First-principles data

When MnRhCoSi (space group F4̄3m) is calculated with PBEsol, the lowest optical phonon at the zone centre (negative if imaginary) is 225.7 cm⁻¹.
When FePd₆Pt (space group P4/mmm) is calculated with PET-OMat-S (machine-learned potential), the lowest optical phonon at the zone centre (negative if imaginary) is 92.75 cm⁻¹.